Calculated properties

With r2SCAN, we obtain for amorphous B2O3–Al2O3 (53 mol% B2O3, 47 mol% Al2O3) (remark: a learned potential made the glass) a dielectric constant κ (static) of 5.63.
Calculations on amorphous (TiO2)0.667(Nb2O5)0.111(ZrO2)0.222 with r2SCAN (remark: a learned potential made the glass) yield a dielectric constant κ (static) of 30.1.
With a learned potential, we obtain for amorphous Te60Ge40 a density of 5.439 g/cc, an atomic number density of 31.01 atoms/nm³ and an average coordination number of 2.965.
With r2SCAN with HSE06's shift, we obtain for melt-quenched amorphous Zr0.62Nb0.24Hf0.14O2.12 (remark: a learned potential made the glass) a calculated Tauc bandgap Eg of 4.43 eV and a RI at 633 nm of 2.202.